Simulation summary

In experiments on InS (Pnnm), the formation enthalpy is -138.1 kJ/mol (298.15 K).
Q: What does r2SCAN+D4 give for indium(II) sulfide [P-6m2] (remark: doubtful: it includes the strain energy of another functional's geometry)?
A: The formation energy per atom is -0.74 eV/atom.